Calculated properties

Task: estimate the result of a mean-field microkinetic model on rev-vdW-DF2 (worse than guessing on published processes) for thermal (plasma-free) ALD of W on W(110), WCl5 + HCOOH chemistry (doses: 10 Pa for 2 s then 100 Pa for 10 s, with 5 s purges) (remark: this model missed its lab check; saturation is unsure, as dense layers rebuild the surface; no growth of W, with solid WCl3 favoured; that may be false, as this functional puts deposition too far uphill).
Answer: net W atom uptake per ALD cycle at 200 °C 0.00 atoms/nm²